r2SCAN+rVV10 predicts that the etch step (*O)2SiF2 + ClF3(g) → (*O)SiF3 + *OClF2 (ClF3 breaking the Si-O back bond; once the site has reacted with 1 HF) on amorphous SiO2 with a surface OH concentration of 4.1 × 10¹⁴ cm⁻² (1.45 nm² slab cell, reaction at the Si with starting bonds of 1.57 and 1.58 Å to F and 1.60 and 1.61 Å to O, of which the 1.61 Å one is cleaved) (remark: one patch of a glass that a learned potential made; one site of one small amorphous model; the surface is metastable, as it has a lower form; charges from the smooth valence density) has a QTAIM charge of the reacting Si atom in the transition state of 3.29 e, a QTAIM charge of the reacting O atom in the transition state of -1.59 e, a QTAIM charge of the reacting Cl atom in the transition state of 1.30 e and a QTAIM charge of the reacting F atom in the transition state of -0.82 e.

r2SCAN+rVV10 predicts that the etch step (*N)2(*NH)Si(OCH3) + HCl(g) → (*N)2(*NH)SiCl + CH3OH(g) (HCl replacing OCH3) on β-Si3N4(0001) with 6.0 NH2 and 6.0 NH per nm² (1.50 nm² cell) (remark: the saddle may be that of another motion; charges from the smooth valence density) has a QTAIM charge of the reacting Si atom in the transition state of 2.93 e, a QTAIM charge of the reacting O atom in the transition state of -1.25 e, a QTAIM charge of the reacting Cl atom in the transition state of -0.77 e and a QTAIM charge of the reacting H atom in the transition state of 0.65 e.